Computed values

optB88-vdW run on wurtzite AlN (P63mc), neutral Al interstitial, 36-atom cell (remark: doubtful: the moment doesn't fit the electron count, so bands are partly filled on this k-mesh) finished: total magnetic moment per cell = 0.704 Bohr magnetons, largest local magnetic moment (spin contribution) = 0.111 Bohr magnetons
optB88-vdW run on cubic Ba (Im-3m), neutral vacancy (V_Ba), 32-atom host supercell finished: electronic density of states near the Fermi level (within about 0.4 eV) = 1.521 states/eV per atom
DFT-PBE run on monoclinic GeSi15 (Cm), neutral vacancy on the Si sublattice (V_Si) (site 3 of 15), 48-atom simulation cell, Si-rich chemical potentials (remark: doubtful: it includes the strain energy of another functional's geometry) finished: defect formation energy = 3.63 eV
LAK run on tetragonal Li2CuVS4 (P-42m) finished: V/N = 23.7 Å^3/atom